formula; symmetry; system; method; remark; result
4H-silicon carbide; -; complex of silicon-site phosphorus and silicon-site magnesium (PSi–MgSi), 4H polytype, charge 0, spin 1/2, on the quasi-cubic site of Si and the quasi-cubic site of Si, about C1 symmetry, nucleus: C with 4 Si at 1.88 to 1.90 Å, 2.88 Å from the atom with the most spin; r2SCAN on HSE06 geometries; in a test radical the isotropic part was over 25% off the all-electron value; "isotropic HFCC for ¹³C 18.5 MHz; ¹³C anisotropic hyperfine parameter b (A∥ = a + 2b) 6.34 MHz"
AlN(0001) surface with three F atoms per four surface Al atoms; -; "surface Al atom (bonded to F and 3 N; 1.7 Å below the adsorbate-free surface's top heavy atom; one of 2 alike) beside intact adsorbed TiCl4, coverage 1.00 per nm²"; HSE06 ΔSCF on r2SCAN+rVV10 geometries; "its lab check passed, but had no case like this; the slab has an unscreened polarization field; the slab's own field lowers the top's lines by roughly 0.55 eV against the substrate's; a bond of the surface opens"; EB(Al 2p3/2) − EB(substrate Al 2p3/2) -0.29 eV
HZO (HfZrO4); Pc, monoclinic; complex of hafnium-site tungsten and zirconium-site lanthanum (WHf–LaZr), polar orthorhombic phase, Hf and Zr in alternate (001) planes, charge -2, spin 3/2, about C1 symmetry, nucleus: Zr with 7 O at 2.05 to 2.25 Å, 3.38 Å from the atom with the most spin; r2SCAN on HSE06 geometries; -; net unpaired spin inside the atomic Voronoi polyhedron 0.012 electrons
amorphous In-Ga-Zn oxide (In:Ga:Zn = 1:4:1); -; "Ga atom (bonded to 4 O; 2.96 Å from the defect) at an O vacancy (charge +2; the missing O was bonded to 2 Ga and 1 Zn; nearest metals Ga at 1.6 Å, Ga at 2.4 Å, Zn at 2.7 Å, Ga at 3.0 Å and Ga at 3.5 Å)"; r²SCAN; "such values missed their lab check; a learned potential made the glass; includes a lasting rearrangement of the glass"; "C_Q(⁷¹Ga) -12.1 MHz; EFG tensor asymmetry 0.56"
borophosphosilicate glass with three B and two P to 14 Si (modelled as Si28B6P4O75); -; reaction B-O + HBr → B-Br + H-O of one molecule with one B-O bond, at one 1.38 Å bond picked as typical, with the attacked B bonded to 3 O, and the leaving O to 1 B and 1 P at an angle of 142° to the bond; r2SCAN+rVV10; the glass is a bond-switching model; "ΔZPE of the pre-reaction complex (vs. free molecule + bare glass) 0.04 eV; ZPE-corrected minus uncorrected reaction energy (both measured from the free gas and the empty glass) 0.14 eV"
the reaction Al(CH3)2BrCl* → Al(CH3)2Cl* + Br* on Al-terminated D023-ZrAl3(110); -; -; rev-vdW-DF2; this method puts whole depositions too far uphill; ΔrE for separately adsorbed species -0.49 eV
polar orthorhombic (Pca21) HfO2 with Lu on 6.25% of the cation sites and compensating vacancies on 1.56% of the O sites; -; (001) film at -2% biaxial strain, one quasi-random Hf30Lu2O63 cell, uniform polarization reversal with oxygen crossing the cation planes, through Pbcm; r2SCAN+rVV10; not checked against measurements; "polarisation switching barrier 148.5 meV per formula unit; end-point energy difference of the switching path (final minus initial) at fixed dopant arrangement 2.1 meV per formula unit; c-axis spontaneous polarization, half the polarization change on switching 66.6 μC cm⁻²"
Si(100)-(2×1), with one Cl on each dimer atom; -; O atom (bonded to 2 Si of the surface) of reacted SOCl2 (split into Cl2S (with no bond to the surface) and O (on Si)), coverage 0.85 per nm²; r2SCAN ΔSCF on r2SCAN+rVV10 geometries; "its lab check passed, but had no case like this; other products may be lower"; O 1s binding energy (referenced to the vacuum level of the adsorbate-free surface, calibrated to one measured line) 537.02 eV
unsupported (001) nanosheet comprising 6 cationic layers of antipolar Pbca-HfO2; -; indexed on a 10.0 × 5.2 × 5.0 Å cell, bare, doped with 2 Y for Hf and 1 O vacancy per 52 Å² cell, dopants in the middle layers; LDA on r2SCAN+rVV10 geometries; "not checked against measurements; includes a rearrangement of a face"; "dopant formation energy with bixbyite Y2O3 as source and monoclinic HfO2 as sink 0.230 eV per Y; magnitude of the dopant-induced change in the vacuum potential step across the slab 1.07 eV"
magnesium oxide (MgO); Fm-3m, cubic; magnesium-site carbon (CMg), charge -2, 2 unpaired electrons, C relaxed off the site, like an interstitial beside a vacancy; r2SCAN + T-matrix; "not checked against measurements; the defect's scattering is probably a little low; a charged defect's resonance can depend on the cell's size; leaves out scattering by the defect's spin or reorientation"; first (lowest) phonon-scattering resonance frequency, from phase shifts, whether sharp or broad 3.0 THz
ZnO (P63mc) with V on 2.78% of the Zn sites (1.2×10²¹ cm⁻³); -; periodic array of neutral dopants, at the undoped r2SCAN lattice, no spin-orbit coupling; HSE06 on r2SCAN geometries; not checked against measurements; "zone-folding-corrected Fermi velocity ratio vF(doped)/vF(undoped band) 1; unfolded spectral weight at the Fermi level 97 %; proportion of the band's wavefunction weight on V sites at E = EF 1.9 %; pre-doping band weight on the replaced atom at EF 1.3 %"
gas-phase oxidative addition Pt(CH3)2(cod) + SiH2Cl2 → Pt(SiH2Cl)(CH3)2(cod)Cl; -; cod: 1,5-cyclooctadiene; transition-state theory with Eckart tunneling on ωB97M-V//ωB97X-D3(BJ); "this method missed its lab check on rates; part of the path wasn't followed, so the barrier may be higher; may be far slower at low pressure"; "log₁₀ of the second-order rate constant (cm³ molecule⁻¹ s⁻¹) in the infinite-pressure limit at 100 °C -28.0; log₁₀ of the second-order rate constant (cm³ molecule⁻¹ s⁻¹) in the infinite-pressure limit at 200 °C -25.3; log₁₀ of the second-order rate constant (cm³ molecule⁻¹ s⁻¹) in the infinite-pressure limit at 300 °C -23.5; log₁₀ of the second-order rate constant (cm³ molecule⁻¹ s⁻¹) in the infinite-pressure limit at 400 °C -22.3"
gallium zinc oxide (amorphous, 2 Ga per 1 Zn); -; O atom (neighbours Ga at 1.83 Å (which has 4 O), Ga at 1.84 Å (5 O), Zn at 2.16 Å (6 O)), defect-free, quenched sample 1, 1 eV broadening, energy scale calibrated to ZnO's measured peak; LAK with a full core hole on r2SCAN geometries; "not checked against measurements; a learned potential made the glass"; "O K-edge XAS peak cross-section (1st of 3 peaks) 1.06 Mb; O K-edge XANES peak height (absolute cross section, 2nd of 3 peaks) 0.81 Mb; O K-edge XANES intensity at the top of peak 3 of 3 (as a cross section) 0.40 Mb"
a-InGaZnO (In:Ga:Zn = 1:3:6); -; "O atom (neighbours Zn at 1.90 Å (which has 4 O), Zn at 1.92 Å (4 O), Zn at 1.96 Å (4 O), Zn at 2.34 Å (4 O); 2.35 Å from the defect) at an O vacancy (charge 0; the missing O was bonded to 1 Ga and 3 Zn; nearest metals Zn at 1.5 Å, Ga at 1.6 Å, Zn at 2.0 Å, Zn at 2.7 Å and Zn at 3.5 Å)"; HSE06 on r2SCAN geometries; "such values missed their lab check; a learned potential made the glass"; "C_Q(¹⁷O) 1.67 MHz; EFG tensor asymmetry 0.54"
product complex of the gas-phase ligand exchange Ir(acac)(cod) + BCl3 → Ir(cod)Cl + BCl2OC(CH3)(CHC(CH3)(O)); -; "singlet; acac: acetylacetonate, cod: 1,5-cyclooctadiene"; r2SCAN-D4//ωB97X-D3(BJ); not checked against measurements; enthalpy relative to the separated reactants at 298 K -131.8 kJ mol⁻¹
reaction Ta((CH3)3CN)(N(CH3)2)N* + H* → Ta((CH3)3CN)N* + HN(CH3)2* on N-terminated ε-TaN(10-11); -; -; RPBE//rev-vdW-DF2; "the saddle is only one stage's, and another may be higher; DFT didn't follow the whole path"; E_act vs. separately adsorbed reactants 1.87 eV
zirconium nitride (ZrN); Fm-3m, cubic; randomly distributed substitutional S on N sites, 12.0 per 100 lattice sites, or 24% of the N sites; GGA-PBEsol; -; "typical nearest-neighbor distance d(S–S) 3.17 Å; typical interatomic distance from sulfur to the closest nitrogen atom 3.27 Å; typical interatomic distance from sulfur to the closest zirconium atom 2.46 Å; typical nearest-neighbor distance d(N–N) 3.23 Å; typical interatomic distance from nitrogen to the closest zirconium atom 2.22 Å; typical nearest-neighbor distance d(Zr–Zr) 3.07 Å"
the reaction SiH3N(CH3)2* → N(CH3)2* + SiH3* on Si-terminated TaSi2(10-12) precovered with 3.9 N(CH3)2 per nm²; -; 1.53 nm² cell; optB88-vdW//rev-vdW-DF2; "the same calculation in rev-vdW-DF2 missed its lab check on clean surfaces' barriers; an adsorbed state may be short-lived; it may split as it lands; the barrier may be far too high, as the path may not begin at the reactant's lowest pose; the layer rearranges into a higher form than its reference, and a lower one may exist; a lower path, on which other bonds change too, may exist"; forward activation barrier from the adsorbed reactant 1.32 eV
SrTiO3(001) (tetragonal, SrO-terminated), bare before adsorption of 9.9 HCl per nm²; -; 1.21 nm² cell; r2SCAN+rVV10; "a rebuilt layer, which a real surface needn't reach; from a provisional projection"; "baseline mean ICOHP per surviving Sr–O back bond, prior to modification, surface Sr that goes on to bond 3 added Cl -0.69 eV; back-bond strength as mean ICOHP after modification, intact Sr–O bonds of surface Sr bonded to 3 added Cl -0.64 eV"
gas-phase dissociative electron attachment e⁻ + Sc(tBu)Cl2 → Sc(tBu)Cl + Cl⁻; -; -; CCSD(T)//ωB97X-D3(BJ); not checked against measurements; thermochemical reaction threshold ΔE(0 K) 1.92 eV
MFM capacitor at V = 0 (film: Pca21 Hf0.5Zr0.5O2 (001), both electrodes: TaN (111) with Ta termination); -; 8 cation planes thick, ordered alloy, rock-salt TaN strained to fit the film, abrupt single-domain model, polarization counted from cubic fluorite, with 1 O added for each outermost cation at its top interface, polarized away from the top interface; RPBE on r2SCAN+rVV10 geometries; not checked against measurements; normal component of the electric field within the film (negative if directed against the polarisation) 5.0 MV/cm
P on Si's site near the interface of nitrided SiO2 on the polar faces of 4H-SiC; -; 3.3 Å into the 4H-SiC from interface 1, the Si face, (0001), of 4H-SiC against nitrided SiO2; TASK; "one site in one model; the same calculation in HSE06 missed its lab check"; trap energy ET − EV for the +1/-1 transition, with EV of 4H-SiC 2.75 eV
rutile germania; -; germanium-site iron (FeGe), net spin 3 μB at charge +1 and 2 μB at charge 0; DD-r2SCAN; such barriers missed their lab check, and real ones can be far lower; "classical barrier for hole capture at charge state 0 (configuration-coordinate diagram) 0.00 eV; Marcus hole-capture barrier, q = 0 0.00 eV"
cobalt disilicide (CoSi2); Fm-3m, cubic; vacancy-mediated potassium diffusion, on Si's site, paired with a vacancy of Si; r²SCAN; "this method missed its lab check; an upper bound"; activation energy for diffusion with a frozen-in vacancy concentration -0.48 eV
2×1-reconstructed Ge(100) with OH and H sharing each dimer and no alternation of the OH side along the row; -; reaction O-H* + SiCl4 → O-SiCl3* + HCl (first ligand exchange), 1.28 nm² cell; transition-state theory on ωB97M-V//r2SCAN+rVV10 with a CCSD(T) cluster correction; "r2SCAN+rVV10 missed its lab check on barriers; this method's largest rise lies between other states"; "log10 of the rate constant in s⁻¹ from the adsorbed state at 300 °C 10.7; log10 of the rate constant in s⁻¹ from the adsorbed state at 400 °C 11.1"
SiHCl2 on EtCp-precovered (1.9 nm⁻²) Co/Si-terminated CoSi(100); -; 1.56 nm² cell; r2SCAN+rVV10//rev-vdW-DF2; "the same calculation in rev-vdW-DF2 missed its lab check on clean surfaces; the slab's lower magnetic state isn't used"; energy of formation from HCl(g), SiH4(g) and H2(g) -3.18 eV
amorphous In-Ga oxide (In:Ga = 2:1); -; "O atom (bonded to 3 In; 3.38 Å from the defect) at interstitial H (charge -1; as a hydroxyl; nearest metals Ga at 2.3 Å, In at 2.4 Å, In at 2.5 Å, In at 2.7 Å and In at 2.8 Å)"; r²SCAN; "not checked against measurements; a learned potential made the glass; it may ionize in a larger cell; metals trap two of the electrons, and in HSE06 such forms are almost never as stable as charge +1; without the cell's charged background, about 0.2 eV higher per unit of positive charge; with the core hole its sign may differ"; "initial-state O 1s core-level shift (CLS) from the mean O binding energy in the defect-free film -0.13 eV; change in the atom's initial-state O 1s binding energy on introducing the defect 0.29 eV"
gallium zinc oxide (amorphous, 1 Ga per 1 Zn); -; "O atom (bonded to 2 Ga and 1 Zn; 2.98 Å from the defect) at an O vacancy (charge +2; the missing O was bonded to 1 Ga and 2 Zn; nearest metals Ga at 2.3 Å, Zn at 2.4 Å, Zn at 2.9 Å, Ga at 2.9 Å and Ga at 3.1 Å)"; LAK on r2SCAN geometries; "such values missed their lab check; a learned potential made the glass"; C_Q(¹⁷O) 4.50 MHz
Al,Gd-codoped polar orthorhombic (Pca2_1) HfO2 with Al on 6.25% and Gd on 6.25% of the cation sites and compensating vacancies on 3.12% of the O sites; -; stress-free, one quasi-random Hf28Al2Gd2O62 cell; GGA-PBEsol; the polar phase is strongly distorted; "mean static k value at fixed strain 29.4; static dielectric constant for E ∥ a (long axis), clamped cell 20.5; strain-clamped static dielectric constant εbb 30.6; static dielectric constant along the polar c axis at fixed strain 37.0"
β-gallium(III) oxide; C2/m, monoclinic; complex of interstitial gallium and oxygen-site nitrogen (Ga_i–N_O), charge +1, spin 1/2, on the O site with 3 Ga at a mean 1.87 Å, about Cs symmetry, nucleus: N with 4 Ga at 1.87 to 1.98 Å, part of the defect, 1.96 Å from the atom with the most spin; DD-PBE0 on HSE06 geometries; this charge is never the stable one; "isotropic hyperfine parameter A_iso of ¹⁴N -0.77 MHz; ¹⁴N anisotropic hyperfine constant b (A∥ = a + 2b) 0.10 MHz; CQ(¹⁴N) -1.29 MHz; net unpaired spin inside the atomic Voronoi polyhedron -0.002 electrons"
a single Al adatom on Mo(110) under 3% of biaxial tension; -; -; r2SCAN+rVV10; this method missed its lab check on metal adatoms; ΔE_ads from the free atom (negative = exothermic) -4.324 eV
two-Si-coordinated N dangling bond with extra H near the interface of Si3N4 and the polar faces of Al0.25Ga0.75N; -; 2.6 Å into the amorphous Si3N4 from interface 2, the N face, (000-1), of Al0.25Ga0.75N against Si3N4; HSE; "one site in one model; a lower structure may be missing; a form with H as a separate proton is probably lower; not checked against measurements"; "E_bind of H (isolated-atom reference, positive = stable against loss of the atom), same charge 0 with and without the atom 4.19 eV; binding energy relative to an isolated H atom (positive if bound) with the Fermi level at the valence band maximum of Al0.25Ga0.75N 2.04 eV"